Simulation summary

formula; symmetry; case; functional; N(E) within ~0.4 eV of EF [states/eV per atom]
LaFeAl4; Pmma; Zn_Al (next to 6 Al, 2 Fe and 4 La), substitution level 1/16; r2SCAN+SOC; 0.601